DFT results

Compound  Case  Theory  Remark  E_sol (ref. bulk Ru) [eV]  Solution energy relative to a free ruthenium atom [eV]
Ru atom dissolved interstitially in amorphous Y2O3  q = +3, midgap Fermi level, mean over the most stable site in each supercell  r2SCAN+rVV10 on r2SCAN geometries  not checked against measurements; a learned potential made the glass; the glass settled further in some cells  2.79  -3.88